formula & system & functional & remark & result \\
\hline
gaseous SbMe2(NiPr2) & name: (diisopropylamido)dimethylantimony & ωB97M-V//ωB97X-D3(BJ) & not checked against measurements; the ion is at best metastable & adiabatic ionisation energy 7.00 eV; EA (adiabatic) -0.63 eV; vertical detachment energy (VDE) of the anion 0.96 eV \\
gaseous V(OEt)3 & name: triethoxovanadium & ωB97M-V//ωB97X-D3(BJ) & not checked against measurements & adiabatic ionisation energy 6.58 eV \\
gaseous Zr(NMe2)2(SMe) & name: bis(dimethylamido)(methanethiolato)zirconium & ωB97M-V//ωB97X-D3(BJ) & not checked against measurements & adiabatic ionisation energy 5.54 eV \\